{"formula": "w-boron nitride", "sg": "P63mc", "experimental value": "BN (phase not stated): band gap 6.0 eV (indirect)", "xc": "DFT-PBEsol", "computed band gap [eV]": 4.98}
{"formula": "Al1 In1 O3", "sg": "R32", "xc": "DFT-PBEsol", "static permittivity": 13.1}